r2SCAN meta-GGA predicts that the Co-Pd-Ni compound Co2PdNi3 (space group C2/m) has an energy of formation of 0.05 eV/atom.
PET-MAD-S 1.6 (machine-learned potential) predicts that a substitutional S impurity at the Se site in In2GaTe2Se (space group C2) (1 in 5) has a substitution energy of 0.03 eV.
r2SCAN meta-GGA predicts that the (100) facet of calcium manganese iridium germanide CaMnIrGe2 (space group I-4m2) (8.0 Å film) has a mean distance to the nearest neighbour of 2.561 Å, a distance between the film's outermost nuclei of 6.604 Å and a shortest distance between two atoms of 2.400 Å.
DFT (PBEsol) gives a neutral Si vacancy in Y2Cr2CSi2 (space group C2/m) (28-atom cell, from the pure elements) a defect formation energy of 3.45 eV.
vdW-DF predicts that In2Al2N3P (space group Pm) has a density of states within about 0.4 eV of the Fermi level of 0.049 states/eV per atom.
HSE06 hybrid DFT gives the (11-20) facet of Mg-Au-Cu compound Mg4Au3Cu (space group R-3m) (4.6 Å film) a work function of 3.70 eV.
GFN1-xTB (tight binding) predicts that Sn substituting for Nb in NbS (space group P-3m1) (1 in 18) (remark: doubtful: it relaxed to a cell whose proportions differ from the given one's by over 8%) has a density of states within about 0.4 eV of the Fermi level of 1.539 states/eV per atom.
HSE06 hybrid DFT predicts that the (100) facet of ordered Ta0.5Nb2.5W (space group I4/mmm) (4.6 Å film) has a theoretical band gap of 0.00 eV.
HISS predicts that the cobalt hafnium germanide Co6HfGe4 (space group P-6m2) has a volume of 12.2 Å³/atom.
HSE12 gives the (100) facet of hafnium palladium germanide Hf2PdGe2 (space group P4/mbm) (9.8 Å film) a theoretical band gap of 0.00 eV.
DFT-LDA gives a substitutional Si impurity at the P site in a sheet of GeP (1 in 18) an electron affinity of 5.36 eV.
HISS predicts that the (001) facet of Fe-Co-Ga compound FeCo5Ga6 (space group Immm) (6.0 Å film) (remark: doubtful) has a work function of 4.61 eV.